Computed values

Calculations on tetragonal LaFe2P2 (space group I4/mmm) with DFT-r2SCAN yield an average on-site IFC (La) of 89 N/m, an average on-site IFC (Fe) of 176 N/m and an average on-site IFC (P) of 157 N/m.